With a constant relaxation time in r²SCAN with spin-orbit coupling, we obtain for cubic NbTl3Te4 [I-43m] (temperature: 600, doping: 21) a thermopower at 600 K for electron doping of 10²¹ cm⁻³ within the constant scattering time approximation of -147 μV/K and a Seebeck coefficient at 600 K and a hole concentration of 10²¹ cm⁻³ in the constant relaxation time approximation of 126 μV/K.

With Boltzmann transport at a constant relaxation time (r²SCAN's bands fitted to HSE06's, with spin-orbit coupling), we obtain for monoclinic CuRbH2 [C2/c] (temperature: 600, bands: hse06, doping: 21) a thermopower at 600 K for electron doping of 10²¹ cm⁻³ within the constant scattering time approximation of -41 μV/K, an electron transport effective mass at 600 K and a carrier density of 10²¹ cm⁻³ of 0.51 m₀, an electron complexity factor at 600 K and n = 10²¹ cm⁻³ of 1.6, a (S²σ)_max for electron doping (CRTA, τ = 10 fs, T = 600 K) of 16.0 μW/(cm K²), a maximum n-type power factor along the best axis at 600 K (τ = 10 fs) of 23.9 μW/(cm K²) and a thermoelectric power factor (PF) anisotropy ratio, best/worst axis, with electron doping optimized for the best axis (T = 600 K) of 2.4.